We ran HSE06 on monoclinic Y2Si2O7 (space group No. 11) and found that its theoretical least direct gap is 7.18 eV.

When rhombohedral Rb4HgP2 (space group No. 166) is calculated with HSE06, the theoretical least direct gap is 1.54 eV and the theoretical band gap with spin-orbit coupling is 1.40 eV.